Calculated properties

| compound | symmetry | method | result |
|---|---|---|---|
| Ba2BiAlS5 | Cmc21 | r²SCAN+rVV10 | bulk elastic modulus 47 GPa |
| Y6Te5Se | C2/m | r²SCAN+rVV10 | Bader partial charge averaged over Y sites 1.61 e; Bader partial charge averaged over Te sites -1.52 e; Bader partial charge averaged over Se sites -2.09 e |